Simulation summary

Formula & Space group & Case & Theory & Remark & Result & measured \\
\hline
Fe$_{3}$O$_{4}$ & Fd-3m, #227 & +1.6% biaxial strain in the (110) plane & TPSS & not the ground state & mean density of states in a window of roughly ±0.4 eV centred on E$_{F}$ 0.688 states/eV per atom; spin polarisation near the Fermi level -95.82 %; largest atomic spin magnetic moment 3.504 μ_B & unstrained Fe3O4 (Fd-3m): ordered moment 3.82 μB (single crystal, for Fe, 298 K, A (tetrahedral) site, 1.2% Ti, room temperature uncertain) \\
GeBiGa$_{3}$Te$_{7}$ & P3m1, #156 & - & r2SCAN+rVV10 & doubtful: the average over energy may be far from the value at the Fermi level itself, and can even change the other way & mean density of states in a window of roughly ±0.4 eV centred on E$_{F}$ 0.290 states/eV per atom & - \\
HfZrMo4N6 & C2/m & - & PW91 & - & mean density of states in a window of roughly ±0.4 eV centred on E$_{F}$ 0.512 states/eV per atom & - \\
ZrNb$_{7}$N$_{8}$ & P2/m, #10 & - & DFT (PBEsol) & - & mean density of states in a window of roughly ±0.4 eV centred on E$_{F}$ 0.410 states/eV per atom & - \\
CdSn$_{5}$O$_{6}$ & Pmm2, #25 & -3% biaxial strain in the (001) plane & DFT-LDA & - & mean density of states in a window of roughly ±0.4 eV centred on E$_{F}$ 0.130 states/eV per atom; E(ε) − E(0) 16.20 meV atom⁻¹; average in-plane stress (tensile positive) -5.817 GPa & - \\
HfNiSi$_{2}$ & Pmm2, #25 & - & r2SCAN meta-GGA & - & mean density of states in a window of roughly ±0.4 eV centred on E$_{F}$ 0.367 states/eV per atom & - \\
Ag$_{9}$InSb$_{2}$ & P-6m2, #187 & - & revPBE & - & mean density of states in a window of roughly ±0.4 eV centred on E$_{F}$ 0.324 states/eV per atom & - \\
VW$_{3}$S$_{7}$Se & P3m1, #156 & on the lattice of NbW3S7Se & rev-vdW-DF2 & - & mean density of states in a window of roughly ±0.4 eV centred on E$_{F}$ 0.166 states/eV per atom; spin polarisation near the Fermi level -23.94 %; largest atomic spin magnetic moment 0.728 μ_B & - \\